DFT results

DFT-LDA gives a neutral Te vacancy (site 1 of 6) in Cd2HgTe3 (Cm) (36-atom cell, from the pure elements) a formation energy of 2.55 eV.